According to r2SCAN meta-GGA, ZrPdGa$_{2}$ (Pnma) has an interband ε2 (3 eV) of 18 and an interband ε2 (5 eV) of 11.
According to r²SCAN+rVV10, Ba$_{2}$InGaN (P2$_{1}$/m) has a resistivity times mean free path along worst axis of 295 ×10⁻¹⁶ Ω m².
According to r²SCAN+rVV10, ordered Cs$_{1.5}$Rb$_{0.5}$NpTe$_{3}$ (C2/m) has a formation energy of -1.25 eV per atom.
At the r²SCAN+rVV10 level, AgCr$_{2}$Te$_{4}$ (Fd$\bar{3}$m) shows a site moments (Ag) of -0.05 μB, a site moments (Cr) of 3.11 μB and a site moments (Te) of -0.17 μB.
According to r2SCAN meta-GGA, Rb$_{2}$PbNpO$_{6}$ (Fm$\bar{3}$m) has a volume of 15.5 Å³ per atom.
According to r2SCAN meta-GGA, La$_{3}$Al$_{2}$Ge$_{4}$ (C2/m) has a plasma frequency of 3.70 eV, a rms Fermi velocity of 5.69 ×10⁵ m/s, a resistivity times mean free path of 21.5 ×10⁻¹⁶ Ω m², a lowest plasma frequency of 2.92 eV, a highest plasma frequency of 4.04 eV and a resistivity times mean free path along best axis of 18.1 ×10⁻¹⁶ Ω m².
At the r2SCAN meta-GGA level, Rh$_{2}$CuTe (I4/mmm) (remark: metallic, and in good metals electrons carry most of the heat) shows a bulk over shear modulus of 3.35, a longitudinal sound speed of 4.78 km/s, a transverse sound speed of 2.21 km/s, a mean sound speed of 2.49 km/s, a Debye temperature of 301 K and a minimum lattice thermal conductivity of 0.84 W/(m K).
At the HSE06 hybrid DFT level, Ba$_{3}$InZr$_{2}$O$_{9}$ (P$\bar{3}$m1) shows a calculated band gap of 0.00 eV.
According to r²SCAN+U+rVV10, RbCdFeBr$_{5}$ (C2/c) has an electrons per atom (filled shells, Rb 4p) of 6.0, a band centre from the valence band top (filled shells, Rb 4p) of -9.56 eV, an electrons per atom (filled shells, Cd 4d) of 10, a band centre from the valence band top (filled shells, Cd 4d) of -7.66 eV, an electrons per atom (filled shells, Fe 3d) of 6.2 and a band centre from the valence band top (filled shells, Fe 3d) of -3.67 eV.
At the r2SCAN meta-GGA level, V$_{2}$Rh$_{3}$Pt$_{3}$ (P$\bar{6}$m2) shows a permittivity at 633 nm (ε1) of 5.6 and a permittivity at 633 nm (ε2) of 60.
At the r²SCAN+rVV10 level, Cs$_{3}$DyEr$_{2}$Se$_{6}$ (C2/m) shows a formation energy of -2.04 eV per atom.
At the r²SCAN shifted to the HSE06 gap level, Li$_{4}$PdHfO$_{6}$ (C2) shows a refractive index at 589 nm (perpendicular to the ab plane) of 2.18, a refractive index at 589 nm (along a) of 2.30 and a refractive index at 589 nm (along b) of 2.31.
At the r2SCAN meta-GGA level, Sr$_{2}$Pd$_{4}$ZnIn$_{3}$ (P$\bar{4}$m2) shows a calculated band gap of 0.00 eV.
At the r2SCAN meta-GGA level, Rh$_{3}$Pd$_{2}$Ga$_{3}$ (Immm) shows a unscreened plasma energy of free electrons of 4.01 eV, a least unscreened plasma energy over polarisations of 3.56 eV, a lowest plasmon of 18.92 eV, a plasmonic quality −ε1/ε2 at 633 nm of 0.24, a sunlight absorbed by an opaque piece of 39 % and a daylight through a 10 nm film of 25 %.
In experiments on YFeO3 (perovskite, Pnma), the density is 5.667 g/cm³ (from unit-cell volume). According to r²SCAN+U, hexagonal yttrium orthoferrite (P6$_{3}$/mmc) has an energy above hull of 43 meV/atom and a density of 5.07 g/cm³.
According to r2SCAN meta-GGA, MoPt12Ga3 (P4/mmm) has a log moment slope with log volume of 1.94 and a hydrostatic bulk modulus of 243 GPa.
At the r²SCAN+rVV10 level, AuBiSb (P2$_{1}$3) shows a colour CIELAB (L*) of 84, a colour CIELAB (a*) of 2, a colour CIELAB (b*) of -1 and a colour CIELAB (C*) of 2.
At the r2SCAN meta-GGA level, Au$_{3}$GaSn (P2$_{1}$/m) shows a mean Bader basin volume (Au) of 22.4 Å³, a mean Bader basin volume (Ga) of 14.0 Å³ and a mean Bader basin volume (Sn) of 20.1 Å³.
At the r²SCAN shifted to the HSE06 gap level, Gd3ONSe2 (C2/m) shows a refractive index at long wavelengths of 2.47, an electronic permittivity of 6.09, a refractive index at 589 nm of 2.62, a birefringence at long wavelengths of 0.055, a birefringence at 589 nm of 0.074 and a Abbe number of 12.
According to r2SCAN meta-GGA, ZrPd$_{5}$Al (P4/mmm) has a volume of 16.0 Å³ per atom.
According to r²SCAN+rVV10, KTl$_{3}$Pu$_{2}$Se$_{6}$ (C2/m) has a mean Bader basin volume (K) of 20.8 Å³, a mean Bader basin volume (Tl) of 31.2 Å³, a mean Bader basin volume (Pu) of 20.7 Å³ and a mean Bader basin volume (Se) of 34.2 Å³.
At the r2SCAN meta-GGA level, sodium tetrafluorobromate (I4/mcm) shows an electron mass (in the ab plane) of 1.2 m_e and an electron mass (along c) of 1.2 m_e.
According to r2SCAN meta-GGA, SrIrPdGaSn (P4/nmm) has an interband ε2 (3 eV) of 6.8 and an interband ε2 (5 eV) of 5.0.
At the r2SCAN meta-GGA level, V$_{4}$MnFe (C2/m) shows a states at the Fermi level of 0.59 per eV per atom.
At the HSE06 hybrid DFT level, C$_{3}$H$_{5}$ClN$_{4}$O$_{4}$ (P2$_{1}$/c) shows a calculated least direct gap of 3.26 eV and a calculated band gap with spin-orbit coupling of 3.26 eV.
According to r²SCAN+rVV10, Sc$_{2}$SbTe (P6$_{3}$/mmc) (remark: metallic, and in good metals electrons carry most of the heat) has an electronic thermal conductivity by Wiedemann Franz at 300 K (r2SCAN) of 22 W/(m K), a bulk over shear modulus of 1.69, a longitudinal sound speed of 4.80 km/s, a transverse sound speed of 2.76 km/s, a mean sound speed of 3.06 km/s, a Debye temperature of 311 K and a minimum lattice thermal conductivity of 0.67 W/(m K).
According to r²SCAN+U+rVV10, RbCuCoCl$_{4}$ (P2$_{1}$/m) has a calculated band gap of 1.74 eV.
According to HSE06 hybrid DFT, tetragonal SrEuAg2S2F2 (No. 99) has a calculated least direct gap of 1.06 eV.
At the r2SCAN meta-GGA level, SrNiGe (C2/m) shows a states at the Fermi level per eV per atom of its element (Sr 4d) of 0.34, a states at the Fermi level per eV per atom of its element (Ni 3d) of 0.58, a states at the Fermi level per eV per atom of its element (Ge 4s) of 0.029 and a states at the Fermi level per eV per atom of its element (Ge 4p) of 0.53.
According to r²SCAN+rVV10 shifted to the HSE06 gap, C$_{16}$H$_{16}$O$_{4}$S (P$\bar{1}$) has a refractive index at 589 nm (at 5° from a) of 1.59, a refractive index at 589 nm (at 35° from c) of 2.09 and a refractive index at 589 nm (at 26° from b) of 2.64.
According to r2SCAN meta-GGA, Pd$_{5}$PtSb$_{2}$ (Pbam) has a states at Fermi level with spin-orbit coupling of 0.79 per eV per atom.
At the r2SCAN meta-GGA level, Ti$_{8}$MnPd$_{3}$ (P4/mmm) shows a field gradient Vzz (Mn) of 0.43 ×10²¹ V/m², a field gradient's asymmetry (Mn) of 0.00, a quadrupole coupling size (Mn) of 3.45 MHz and a highest NQR line (Mn) of 1.03 MHz.